Crystal	Space group	System	Functional	Remark	Substitutional energy [eV]
cubic calcium pyrotantalate (Ca2Ta2O7)	Fd-3m, cubic	Ga replacing Ca, sublattice concentration 1/8	hybrid DFT (HSE06)	doubtful: it includes the strain energy of another functional's geometry	4.9
AgAlO2	Pna21	Nb substituting for Ag, 1 in 8	hybrid DFT (HSE06)	doubtful: it includes the strain energy of another functional's geometry	0.5
FeSi2	P4/mmm	Rh substituting for Si, 1 in 16	AM05	doubtful: it includes the strain energy of another functional's geometry	0.6
Zr4FeNi	I422	Cu substituting for Ni, 1 in 4	r²SCAN+rVV10	-	0.7
MoSi2-type Au2Al	I4/mmm, tetragonal	Ni replacing Al, sublattice concentration 1/9	SevenNet-0 (machine-learned potential)	-	0.7
monoclinic ordered Sn0.1Si0.9	Cm, monoclinic	Al replacing Si (site 4 of 5), sublattice concentration 1/45	DFT (r2SCAN)	doubtful	0.6
orthorhombic B1 Ni2 Pd1	Cmcm, orthorhombic	Cl replacing B, sublattice concentration 1/6	PET-MAD-S 1.6 (machine-learned potential)	-	2.6
rhombohedral Al2 Ga4 N3 P3	R3, rhombohedral	As replacing N, sublattice concentration 1/6	hybrid DFT (HSE06)	doubtful: it includes the strain energy of another functional's geometry	-0.4
rock-salt GaN	Fm-3m	Sb substituting for Ga, 1 in 27	hybrid DFT (HSE06)	doubtful: it includes the strain energy of another functional's geometry	3.8
fluorite calcium fluoride	-	Zr replacing Ca, sublattice concentration 1/8	DFT (PBEsol)	-	4.5
triclinic Ge5 Se1 Sn1 Te5	P1, triclinic	Au replacing Ge (site 4 of 5), sublattice concentration 1/10	DFT (PBEsol)	-	0.5
orthorhombic Al1 Ga4 In1 P6	Pmm2, orthorhombic	Sn replacing Ga (site 2 of 4), sublattice concentration 1/8	BLYP+D3	doubtful: it includes the strain energy of another functional's geometry	2.0
monoclinic Ba1 Nb1 O8 P2	C2/m, monoclinic	S replacing O (site 2 of 3), sublattice concentration 1/24	hybrid DFT (HSE06)	-	2.8
trigonal Cd1 S2 Te2 Zn3	P3m1, trigonal	Se replacing Te (site 1 of 2), sublattice concentration 1/8	PET-OMat-S (machine-learned potential)	-	-0.5
hexagonal dihafnium sulfide (Hf2S)	P63/mmc, hexagonal	Mg replacing Hf, sublattice concentration 1/16	optPBE-vdW	doubtful: it includes the strain energy of another functional's geometry	0.5
cubic Mn1 Ni4 Sc1	F-43m, cubic	Cu replacing Ni, sublattice concentration 1/16	MACE-MPA-0 (machine-learned potential)	-	0.3
Ba4Sn3O10	I4/mmm	Pb substituting for Sn (site 2 of 2), 1 in 6	hybrid DFT (HSE06)	-	3.0
stishovite (SiO2)	P42/mnm	Pb substituting for Si, 1 in 16	r²SCAN+SOC	doubtful: it includes the strain energy of another functional's geometry	9.3
tetragonal Bi1 Br1 Ca4 Te2	I4/mmm, tetragonal	Sb replacing Te, sublattice concentration 1/10	DFT (r2SCAN)	-	2.3
trigonal Al4 Ga1 In3 P8	P3m1, trigonal	Si replacing Ga, sublattice concentration 1/4	DFT-LDA	doubtful: it includes the strain energy of another functional's geometry	1.2
monoclinic Ba2 La1 Nb1 O6	C2/m, monoclinic	Cd replacing Nb, sublattice concentration 1/4	hybrid DFT (HSE06)	doubtful: it includes the strain energy of another functional's geometry	13.2
Ruddlesden-Popper Ba2SnO4	I4/mmm	Li substituting for Sn, 1 in 5	DFT (r2SCAN)	doubtful	5.8
cubic calcium metasilicate perovskite	Pm-3m, cubic	Rh replacing Ca, sublattice concentration 1/8	MACE-MPA-0 (machine-learned potential)	-	8.8
tetragonal cadmium diarsenide (CdAs2)	I4122, tetragonal	Mn replacing Cd, sublattice concentration 1/16	r²SCAN+rVV10	doubtful: it includes the strain energy of another functional's geometry	0.0
monoclinic Ba1 Ga4 O7	C2/c, monoclinic	N replacing O (site 3 of 4), sublattice concentration 1/14	r²SCAN+D4	doubtful: it includes the strain energy of another functional's geometry	4.8
hexagonal C6 Ca1	P63/mmc, hexagonal	La replacing Ca, sublattice concentration 1/8	r²SCAN+SOC	doubtful	-0.4
cubic cadmium selenide (CdSe)	Fm-3m, cubic	Bi replacing Cd, sublattice concentration 1/16	AM05	doubtful: it includes the strain energy of another functional's geometry	-0.3
orthorhombic Mo3 Se6 Te2 Ti1	Imm2, orthorhombic	Br replacing Se (next to 3 Mo), sublattice concentration 1/12	r²SCAN-L	doubtful: it includes the strain energy of another functional's geometry	0.4
rock-salt MgSe	Fm-3m	Mn substituting for Mg, 1 in 27	PET-OMat-S (machine-learned potential)	-	1.7
orthorhombic MnAl6	-	Li replacing Mn, sublattice concentration 1/4	optPBE-vdW	-	1.8
trigonal Al1 Mg1 Y1	P31m, trigonal	Sn replacing Al (next to 3 Mg and 6 Y), sublattice concentration 1/9	revTPSS	doubtful: it includes the strain energy of another functional's geometry	-1.0
tetragonal Co3 Ir2	I4/mmm, tetragonal	Pd replacing Ir, sublattice concentration 1/10	hybrid DFT (HSE06)	doubtful: it includes the strain energy of another functional's geometry	-0.5